DFT results

HSE run on ordered Ga₀.₇₅Al₀.₂₅P (space group P-43m, cubic), silicon at the phosphorus position, atomically ordered alloy finished: r_min(Si–Ga), charge state q = 0 = 2.37 angstrom, Δr(Si) from the lattice site, q = 0 = 0.10 angstrom